HSE06 run on CaCoSi2O6 (C2/c) (remark: without scattering by spins) finished: κ_ph(300 K) along a from HSE06 Boltzmann transport calculations = 5.21 W/(m K), κ_lat along the b axis at 300 K from the phonon Boltzmann equation in HSE06 = 4.73 W/(m K), κ_L along c at 300 K (HSE06, phonon BTE) = 8.45 W/(m K), mean lattice contribution to the thermal conductivity at 300 K with all elements monoisotopic (Boltzmann equation, HSE06) = 6.23 W/(m K), lattice thermal conductivity along the most conductive direction at 300 K from the Boltzmann transport equation with HSE06 = 8.69 W/(m K)
HSE06 run on Mg3SbN (Pm-3m) finished: κ_ph(300 K) along a from HSE06 Boltzmann transport calculations = 8.85 W/(m K), κ_lat along the b axis at 300 K from the phonon Boltzmann equation in HSE06 = 8.85 W/(m K), κ_L along c at 300 K (HSE06, phonon BTE) = 8.85 W/(m K), phonon MFP at 50% of cumulative κ_L at 300 K from the HSE06 Boltzmann transport equation = 21.5 nm, mean lattice contribution to the thermal conductivity at 300 K with all elements monoisotopic (Boltzmann equation, HSE06) = 9.10 W/(m K), four-phonon scattering fraction for heat-carrying phonons at 300 K (BTE, HSE06) = 9.4 %
HSE06 run on Ca₁₀V₆O₂₅ (#174) finished: κ_ph(300 K) along a from HSE06 Boltzmann transport calculations = 1.10 W/(m K), κ_lat along the b axis at 300 K from the phonon Boltzmann equation in HSE06 = 1.10 W/(m K), κ_L along c at 300 K (HSE06, phonon BTE) = 1.32 W/(m K), phonon MFP at 50% of cumulative κ_L at 300 K from the HSE06 Boltzmann transport equation = 8.2 nm, mean lattice contribution to the thermal conductivity at 300 K with all elements monoisotopic (Boltzmann equation, HSE06) = 1.18 W/(m K), four-phonon scattering fraction for heat-carrying phonons at 300 K (BTE, HSE06) = 27.8 %
HSE06 run on double perovskite Ca₂ScTaO₆ finished: κ_ph(300 K) along a from HSE06 Boltzmann transport calculations = 5.01 W/(m K), κ_lat along the b axis at 300 K from the phonon Boltzmann equation in HSE06 = 4.54 W/(m K), κ_L along c at 300 K (HSE06, phonon BTE) = 5.08 W/(m K), phonon MFP at 50% of cumulative κ_L at 300 K from the HSE06 Boltzmann transport equation = 34.9 nm, mean lattice contribution to the thermal conductivity at 300 K with all elements monoisotopic (Boltzmann equation, HSE06) = 4.90 W/(m K), four-phonon scattering fraction for heat-carrying phonons at 300 K (BTE, HSE06) = 8.5 %
HSE06 run on PbTi₂O₆ (#12) finished: κ_ph(300 K) along a from HSE06 Boltzmann transport calculations = 4.59 W/(m K), κ_lat along the b axis at 300 K from the phonon Boltzmann equation in HSE06 = 6.84 W/(m K), κ_L along c at 300 K (HSE06, phonon BTE) = 4.81 W/(m K), phonon MFP at 50% of cumulative κ_L at 300 K from the HSE06 Boltzmann transport equation = 17.2 nm, mean lattice contribution to the thermal conductivity at 300 K with all elements monoisotopic (Boltzmann equation, HSE06) = 5.39 W/(m K), four-phonon scattering fraction for heat-carrying phonons at 300 K (BTE, HSE06) = 7.1 %
HSE06 run on ordered In₀.₅Al₀.₅P (#115) finished: κ_ph(300 K) along a from HSE06 Boltzmann transport calculations = 44.04 W/(m K), κ_lat along the b axis at 300 K from the phonon Boltzmann equation in HSE06 = 44.04 W/(m K), κ_L along c at 300 K (HSE06, phonon BTE) = 30.33 W/(m K), phonon MFP at 50% of cumulative κ_L at 300 K from the HSE06 Boltzmann transport equation = 347.1 nm, mean lattice contribution to the thermal conductivity at 300 K with all elements monoisotopic (Boltzmann equation, HSE06) = 39.58 W/(m K), four-phonon scattering fraction for heat-carrying phonons at 300 K (BTE, HSE06) = 7.5 %
HSE06 run on CdZn2S3 (Cc) finished: κ_ph(300 K) along a from HSE06 Boltzmann transport calculations = 12.61 W/(m K), κ_lat along the b axis at 300 K from the phonon Boltzmann equation in HSE06 = 11.32 W/(m K), κ_L along c at 300 K (HSE06, phonon BTE) = 12.24 W/(m K), phonon MFP at 50% of cumulative κ_L at 300 K from the HSE06 Boltzmann transport equation = 256.8 nm, mean lattice contribution to the thermal conductivity at 300 K with all elements monoisotopic (Boltzmann equation, HSE06) = 12.45 W/(m K), four-phonon scattering fraction for heat-carrying phonons at 300 K (BTE, HSE06) = 16.0 %
HSE06 run on CuMg2AlSe4 (I-42m) finished: κ_ph(300 K) along a from HSE06 Boltzmann transport calculations = 4.82 W/(m K), κ_lat along the b axis at 300 K from the phonon Boltzmann equation in HSE06 = 4.82 W/(m K), κ_L along c at 300 K (HSE06, phonon BTE) = 5.18 W/(m K), phonon MFP at 50% of cumulative κ_L at 300 K from the HSE06 Boltzmann transport equation = 89.1 nm, mean lattice contribution to the thermal conductivity at 300 K with all elements monoisotopic (Boltzmann equation, HSE06) = 5.02 W/(m K), four-phonon scattering fraction for heat-carrying phonons at 300 K (BTE, HSE06) = 16.4 %
HSE06 run on RbGd2CuS4 (Cmcm) (remark: without scattering by spins) finished: κ_ph(300 K) along a from HSE06 Boltzmann transport calculations = 3.76 W/(m K), κ_lat along the b axis at 300 K from the phonon Boltzmann equation in HSE06 = 2.03 W/(m K), κ_L along c at 300 K (HSE06, phonon BTE) = 2.14 W/(m K), mean lattice contribution to the thermal conductivity at 300 K with all elements monoisotopic (Boltzmann equation, HSE06) = 2.67 W/(m K), lattice thermal conductivity along the most conductive direction at 300 K from the Boltzmann transport equation with HSE06 = 3.76 W/(m K)
HSE06 run on Zn4OSe3 (P-43m) finished: κ_ph(300 K) along a from HSE06 Boltzmann transport calculations = 8.09 W/(m K), κ_lat along the b axis at 300 K from the phonon Boltzmann equation in HSE06 = 8.09 W/(m K), κ_L along c at 300 K (HSE06, phonon BTE) = 8.09 W/(m K), phonon MFP at 50% of cumulative κ_L at 300 K from the HSE06 Boltzmann transport equation = 70.2 nm, mean lattice contribution to the thermal conductivity at 300 K with all elements monoisotopic (Boltzmann equation, HSE06) = 8.40 W/(m K), four-phonon scattering fraction for heat-carrying phonons at 300 K (BTE, HSE06) = 16.3 %
HSE06 run on CaZn₇O₈ (#156) finished: κ_ph(300 K) along a from HSE06 Boltzmann transport calculations = 15.97 W/(m K), κ_lat along the b axis at 300 K from the phonon Boltzmann equation in HSE06 = 15.97 W/(m K), κ_L along c at 300 K (HSE06, phonon BTE) = 16.97 W/(m K), phonon MFP at 50% of cumulative κ_L at 300 K from the HSE06 Boltzmann transport equation = 75.5 nm, mean lattice contribution to the thermal conductivity at 300 K with all elements monoisotopic (Boltzmann equation, HSE06) = 17.20 W/(m K), four-phonon scattering fraction for heat-carrying phonons at 300 K (BTE, HSE06) = 9.0 %
HSE06 run on La2ZnO4 (Pnma) finished: κ_ph(300 K) along a from HSE06 Boltzmann transport calculations = 3.57 W/(m K), κ_lat along the b axis at 300 K from the phonon Boltzmann equation in HSE06 = 4.33 W/(m K), κ_L along c at 300 K (HSE06, phonon BTE) = 2.62 W/(m K), phonon MFP at 50% of cumulative κ_L at 300 K from the HSE06 Boltzmann transport equation = 54.0 nm, mean lattice contribution to the thermal conductivity at 300 K with all elements monoisotopic (Boltzmann equation, HSE06) = 3.52 W/(m K), four-phonon scattering fraction for heat-carrying phonons at 300 K (BTE, HSE06) = 7.4 %
HSE06 run on YScSe₃ (#63) finished: κ_ph(300 K) along a from HSE06 Boltzmann transport calculations = 3.03 W/(m K), κ_lat along the b axis at 300 K from the phonon Boltzmann equation in HSE06 = 1.63 W/(m K), κ_L along c at 300 K (HSE06, phonon BTE) = 1.69 W/(m K), phonon MFP at 50% of cumulative κ_L at 300 K from the HSE06 Boltzmann transport equation = 5.3 nm, mean lattice contribution to the thermal conductivity at 300 K with all elements monoisotopic (Boltzmann equation, HSE06) = 2.14 W/(m K), four-phonon scattering fraction for heat-carrying phonons at 300 K (BTE, HSE06) = 13.0 %
HSE06 run on NiO (Fm-3m) (remark: without scattering by spins) finished: κ_ph(300 K) along a from HSE06 Boltzmann transport calculations = 39.92 W/(m K), κ_lat along the b axis at 300 K from the phonon Boltzmann equation in HSE06 = 39.92 W/(m K), κ_L along c at 300 K (HSE06, phonon BTE) = 39.92 W/(m K), mean lattice contribution to the thermal conductivity at 300 K with all elements monoisotopic (Boltzmann equation, HSE06) = 41.33 W/(m K), κ_L along the highest-κ_L direction (HSE06, 300 K) = 39.92 W/(m K) [measured: thermal conductivity = 0.4 W/(cm K) (273 K), thermal conductivity = 20 W/(m K) (ceramic, 300 K, 11.5% porosity)]
HSE06 run on Gd₂HgO₄ (#12) (remark: without scattering by spins) finished: κ_ph(300 K) along a from HSE06 Boltzmann transport calculations = 5.33 W/(m K), κ_lat along the b axis at 300 K from the phonon Boltzmann equation in HSE06 = 4.81 W/(m K), κ_L along c at 300 K (HSE06, phonon BTE) = 4.82 W/(m K), mean lattice contribution to the thermal conductivity at 300 K with all elements monoisotopic (Boltzmann equation, HSE06) = 4.71 W/(m K), lattice thermal conductivity along the most conductive direction at 300 K from the Boltzmann transport equation with HSE06 = 5.53 W/(m K)
HSE06 run on monoclinic zinc diarsenide finished: κ_ph(300 K) along a from HSE06 Boltzmann transport calculations = 9.42 W/(m K), κ_lat along the b axis at 300 K from the phonon Boltzmann equation in HSE06 = 9.47 W/(m K), κ_L along c at 300 K (HSE06, phonon BTE) = 11.99 W/(m K), phonon MFP at 50% of cumulative κ_L at 300 K from the HSE06 Boltzmann transport equation = 226.0 nm, mean lattice contribution to the thermal conductivity at 300 K with all elements monoisotopic (Boltzmann equation, HSE06) = 10.36 W/(m K), four-phonon scattering fraction for heat-carrying phonons at 300 K (BTE, HSE06) = 6.5 %
HSE06 run on BaLa₂ZnO₅ (#140) finished: κ_ph(300 K) along a from HSE06 Boltzmann transport calculations = 2.00 W/(m K), κ_lat along the b axis at 300 K from the phonon Boltzmann equation in HSE06 = 2.00 W/(m K), κ_L along c at 300 K (HSE06, phonon BTE) = 2.23 W/(m K), phonon MFP at 50% of cumulative κ_L at 300 K from the HSE06 Boltzmann transport equation = 10.7 nm, mean lattice contribution to the thermal conductivity at 300 K with all elements monoisotopic (Boltzmann equation, HSE06) = 2.08 W/(m K), four-phonon scattering fraction for heat-carrying phonons at 300 K (BTE, HSE06) = 13.8 %
HSE06+D3 run on DyPSe₄ (#2) finished: κ_ph(300 K) along a from HSE06 Boltzmann transport calculations = 2.18 W/(m K), κ_lat along the b axis at 300 K from the phonon Boltzmann equation in HSE06 = 1.80 W/(m K), κ_L along c at 300 K (HSE06, phonon BTE) = 1.00 W/(m K), four-phonon scattering fraction for heat-carrying phonons at 300 K (BTE, HSE06) = 7.0 %, lattice thermal conductivity along the most conductive direction at 300 K from the Boltzmann transport equation with HSE06 = 2.20 W/(m K), phonon MFP at 50% of cumulative κ_L at 300 K from the HSE06 Boltzmann transport equation = 28.3 nm
HSE06 run on Ca₃Al₂O₆ (C3A) (#139) finished: κ_ph(300 K) along a from HSE06 Boltzmann transport calculations = 7.88 W/(m K), κ_lat along the b axis at 300 K from the phonon Boltzmann equation in HSE06 = 7.88 W/(m K), κ_L along c at 300 K (HSE06, phonon BTE) = 4.30 W/(m K), phonon MFP at 50% of cumulative κ_L at 300 K from the HSE06 Boltzmann transport equation = 4.5 nm, mean lattice contribution to the thermal conductivity at 300 K with all elements monoisotopic (Boltzmann equation, HSE06) = 6.71 W/(m K), four-phonon scattering fraction for heat-carrying phonons at 300 K (BTE, HSE06) = 15.5 %
HSE06 run on Y2ZrO5 (Pnma) finished: κ_ph(300 K) along a from HSE06 Boltzmann transport calculations = 5.46 W/(m K), κ_lat along the b axis at 300 K from the phonon Boltzmann equation in HSE06 = 7.30 W/(m K), κ_L along c at 300 K (HSE06, phonon BTE) = 6.28 W/(m K), phonon MFP at 50% of cumulative κ_L at 300 K from the HSE06 Boltzmann transport equation = 33.3 nm, mean lattice contribution to the thermal conductivity at 300 K with all elements monoisotopic (Boltzmann equation, HSE06) = 6.38 W/(m K), four-phonon scattering fraction for heat-carrying phonons at 300 K (BTE, HSE06) = 4.2 %
HSE06 run on forsterite (Mg2SiO4) (Pnma) finished: κ_ph(300 K) along a from HSE06 Boltzmann transport calculations = 5.60 W/(m K), κ_lat along the b axis at 300 K from the phonon Boltzmann equation in HSE06 = 10.64 W/(m K), κ_L along c at 300 K (HSE06, phonon BTE) = 12.17 W/(m K), phonon MFP at 50% of cumulative κ_L at 300 K from the HSE06 Boltzmann transport equation = 25.0 nm, mean lattice contribution to the thermal conductivity at 300 K with all elements monoisotopic (Boltzmann equation, HSE06) = 9.64 W/(m K), four-phonon scattering fraction for heat-carrying phonons at 300 K (BTE, HSE06) = 4.7 % [measured: thermal conductivity = 5.573 W/(m K) (forsterite), thermal conductivity = 5.12 W/(m K) (forsterite)]
HSE06 run on alpha-cobalt sulphate (remark: without scattering by spins) finished: κ_ph(300 K) along a from HSE06 Boltzmann transport calculations = 5.78 W/(m K), κ_lat along the b axis at 300 K from the phonon Boltzmann equation in HSE06 = 4.43 W/(m K), κ_L along c at 300 K (HSE06, phonon BTE) = 3.67 W/(m K), mean lattice contribution to the thermal conductivity at 300 K with all elements monoisotopic (Boltzmann equation, HSE06) = 4.65 W/(m K), lattice thermal conductivity along the most conductive direction at 300 K from the Boltzmann transport equation with HSE06 = 5.78 W/(m K)
HSE06 run on Ca₂AsI (#166) finished: κ_ph(300 K) along a from HSE06 Boltzmann transport calculations = 2.11 W/(m K), κ_lat along the b axis at 300 K from the phonon Boltzmann equation in HSE06 = 2.11 W/(m K), κ_L along c at 300 K (HSE06, phonon BTE) = 1.02 W/(m K), phonon MFP at 50% of cumulative κ_L at 300 K from the HSE06 Boltzmann transport equation = 6.0 nm, mean lattice contribution to the thermal conductivity at 300 K with all elements monoisotopic (Boltzmann equation, HSE06) = 1.76 W/(m K), four-phonon scattering fraction for heat-carrying phonons at 300 K (BTE, HSE06) = 19.0 %
HSE06 run on Li₂ZrWO₆ (#146) finished: κ_ph(300 K) along a from HSE06 Boltzmann transport calculations = 3.54 W/(m K), κ_lat along the b axis at 300 K from the phonon Boltzmann equation in HSE06 = 3.54 W/(m K), κ_L along c at 300 K (HSE06, phonon BTE) = 4.50 W/(m K), phonon MFP at 50% of cumulative κ_L at 300 K from the HSE06 Boltzmann transport equation = 13.7 nm, mean lattice contribution to the thermal conductivity at 300 K with all elements monoisotopic (Boltzmann equation, HSE06) = 3.88 W/(m K), four-phonon scattering fraction for heat-carrying phonons at 300 K (BTE, HSE06) = 6.5 %
HSE06 run on Ga₂AlN₃ (#44) finished: κ_ph(300 K) along a from HSE06 Boltzmann transport calculations = 152.21 W/(m K), κ_lat along the b axis at 300 K from the phonon Boltzmann equation in HSE06 = 115.28 W/(m K), κ_L along c at 300 K (HSE06, phonon BTE) = 118.38 W/(m K), phonon MFP at 50% of cumulative κ_L at 300 K from the HSE06 Boltzmann transport equation = 377.7 nm, mean lattice contribution to the thermal conductivity at 300 K with all elements monoisotopic (Boltzmann equation, HSE06) = 138.88 W/(m K), four-phonon scattering fraction for heat-carrying phonons at 300 K (BTE, HSE06) = 2.4 %
HSE06 run on Zr₃O₃N₂ (#63) finished: κ_ph(300 K) along a from HSE06 Boltzmann transport calculations = 16.35 W/(m K), κ_lat along the b axis at 300 K from the phonon Boltzmann equation in HSE06 = 12.77 W/(m K), κ_L along c at 300 K (HSE06, phonon BTE) = 17.95 W/(m K), phonon MFP at 50% of cumulative κ_L at 300 K from the HSE06 Boltzmann transport equation = 91.8 nm, mean lattice contribution to the thermal conductivity at 300 K with all elements monoisotopic (Boltzmann equation, HSE06) = 15.87 W/(m K), four-phonon scattering fraction for heat-carrying phonons at 300 K (BTE, HSE06) = 4.5 %
HSE06 run on CaFe2O4-type strontium indium oxide finished: κ_ph(300 K) along a from HSE06 Boltzmann transport calculations = 5.04 W/(m K), κ_lat along the b axis at 300 K from the phonon Boltzmann equation in HSE06 = 9.60 W/(m K), κ_L along c at 300 K (HSE06, phonon BTE) = 4.56 W/(m K), phonon MFP at 50% of cumulative κ_L at 300 K from the HSE06 Boltzmann transport equation = 30.6 nm, mean lattice contribution to the thermal conductivity at 300 K with all elements monoisotopic (Boltzmann equation, HSE06) = 6.43 W/(m K), four-phonon scattering fraction for heat-carrying phonons at 300 K (BTE, HSE06) = 4.5 %
HSE06 run on Ga₄TiO₈ (#12) finished: κ_ph(300 K) along a from HSE06 Boltzmann transport calculations = 5.14 W/(m K), κ_lat along the b axis at 300 K from the phonon Boltzmann equation in HSE06 = 16.79 W/(m K), κ_L along c at 300 K (HSE06, phonon BTE) = 7.38 W/(m K), phonon MFP at 50% of cumulative κ_L at 300 K from the HSE06 Boltzmann transport equation = 32.4 nm, mean lattice contribution to the thermal conductivity at 300 K with all elements monoisotopic (Boltzmann equation, HSE06) = 9.95 W/(m K), four-phonon scattering fraction for heat-carrying phonons at 300 K (BTE, HSE06) = 11.4 %
HSE06 run on CuAlSeS (I212121) finished: κ_ph(300 K) along a from HSE06 Boltzmann transport calculations = 4.97 W/(m K), κ_lat along the b axis at 300 K from the phonon Boltzmann equation in HSE06 = 4.60 W/(m K), κ_L along c at 300 K (HSE06, phonon BTE) = 5.06 W/(m K), phonon MFP at 50% of cumulative κ_L at 300 K from the HSE06 Boltzmann transport equation = 142.7 nm, mean lattice contribution to the thermal conductivity at 300 K with all elements monoisotopic (Boltzmann equation, HSE06) = 4.91 W/(m K), four-phonon scattering fraction for heat-carrying phonons at 300 K (BTE, HSE06) = 13.8 %
HSE06 run on Sr₃P₄ (#43) finished: κ_ph(300 K) along a from HSE06 Boltzmann transport calculations = 2.12 W/(m K), κ_lat along the b axis at 300 K from the phonon Boltzmann equation in HSE06 = 1.87 W/(m K), κ_L along c at 300 K (HSE06, phonon BTE) = 2.34 W/(m K), phonon MFP at 50% of cumulative κ_L at 300 K from the HSE06 Boltzmann transport equation = 35.1 nm, mean lattice contribution to the thermal conductivity at 300 K with all elements monoisotopic (Boltzmann equation, HSE06) = 2.11 W/(m K), four-phonon scattering fraction for heat-carrying phonons at 300 K (BTE, HSE06) = 6.3 %
HSE06 run on wurtzite lanthanum mononitride (#186) finished: κ_ph(300 K) along a from HSE06 Boltzmann transport calculations = 33.90 W/(m K), κ_lat along the b axis at 300 K from the phonon Boltzmann equation in HSE06 = 33.90 W/(m K), κ_L along c at 300 K (HSE06, phonon BTE) = 46.04 W/(m K), phonon MFP at 50% of cumulative κ_L at 300 K from the HSE06 Boltzmann transport equation = 92.9 nm, mean lattice contribution to the thermal conductivity at 300 K with all elements monoisotopic (Boltzmann equation, HSE06) = 37.96 W/(m K), four-phonon scattering fraction for heat-carrying phonons at 300 K (BTE, HSE06) = 4.7 %
HSE06 run on BiGaTeO₆ (#149) finished: κ_ph(300 K) along a from HSE06 Boltzmann transport calculations = 5.00 W/(m K), κ_lat along the b axis at 300 K from the phonon Boltzmann equation in HSE06 = 5.00 W/(m K), κ_L along c at 300 K (HSE06, phonon BTE) = 4.02 W/(m K), phonon MFP at 50% of cumulative κ_L at 300 K from the HSE06 Boltzmann transport equation = 16.1 nm, mean lattice contribution to the thermal conductivity at 300 K with all elements monoisotopic (Boltzmann equation, HSE06) = 4.70 W/(m K), four-phonon scattering fraction for heat-carrying phonons at 300 K (BTE, HSE06) = 9.9 %